DFT results

Q: What does HSE06 on r2SCAN geometries give for an H atom (of a hydroxyl; nearest O at 0.966 and 2.48 Å; its O has Ga at 2.05 Å (which has 5 O), Ga at 2.10 Å (5 O), Zn at 2.18 Å (4 O)) at interstitial H (charge -1; as a hydroxyl; nearest metals Ga at 2.5 Å, Ga at 2.6 Å, Zn at 2.6 Å, Ga at 2.8 Å and Zn at 2.9 Å) in a-InGaZnO₄ cooled at a rate of 270 × 10¹² K/s (remark: such values missed their lab check, which had only other elements; a learned potential made the glass; it may ionize in a larger cell; metals trap two of the electrons, and in HSE06 such forms are almost never as stable as charge +1)?
A: The ²H quadrupole coupling C_Q (eQV_zz/h) is 0.302 MHz and the quadrupole asymmetry parameter η is 0.04.